Computed values

PBEsol predicts that Zn3Pb2S3Te2 in No. 160 has an enthalpy of formation of -0.40 eV per atom.
LDA predicts that Zn2BeHgS2Se2 in No. 3 has a mh* (harmonic average over directions) of 0.256 m0.
PBEsol predicts that IrLaH6 in No. 166 has an elastic-constant Debye temperature TD of 397.3 K.
PBEsol gives CrMgTeO6 in No. 149 a C13 of 64.50 GPa, a C33 of 152.8 GPa, a C44 of 54.23 GPa, a maximum spin magnetic moment on a single atom of 1.729 μ_B, a Hill-averaged Poisson ratio of 0.286 and a polycrystalline longitudinal sound velocity of 6.479 km/s.
PBEsol predicts that NiCoTe2O2 in No. 99 (-1.2% (001) biaxial strain) has a magnetic moment per atom of 0.12 μ_B/atom.
PET-OMAD-S (machine-learned potential) gives MgScCuSn in F-43m a modulus of rigidity (Hill average) of 22.64 GPa, a modulus of elasticity (Hill average) of 61.40 GPa, a C11 of 83.06 GPa, a C12 of 64.90 GPa, a C44 of 41.01 GPa and a Hill-averaged Poisson ratio of 0.356.
HSE06 predicts that Sn2CdPb3Se6 in No. 38 has a volume of 27.9 Å3/atom.
HSE06 gives L12 Ir3Nb (+3% [110] uniaxial strain) a density of states within about 0.2 eV of the Fermi energy of 0.248 states/eV per atom, a ⟨vF⟩ of 7.980 10⁵ m/s, an energy relative to the unstrained structure of 22.70 meV/atom and an axial stress under uniaxial loading (tensile positive) of 15.88 GPa.
PBEsol+U gives BaLaPd2Sb2 in P-3m1 a density of states within about 0.2 eV of the Fermi energy of 0.426 states/eV per atom.
HISS predicts that Ba2O2Te in C2/m has a B0 of 46 GPa.
PBEsol+D3 gives Ga6InSb7 in No. 160 (remark: doubtful: it includes the strain energy of another functional's geometry) an enthalpy of formation of -0.10 eV per atom.
PET-OMAD-S (machine-learned potential) predicts that ZnBeS2 in No. 31 has a min. optical phonon freq. at Γ (imag. as negative) of 85.28 1/cm, an average lattice thermal conductivity at 300 K of 20.52 W/mK and a κl,avg (300 K, no isotope scattering) of 21.69 W/mK.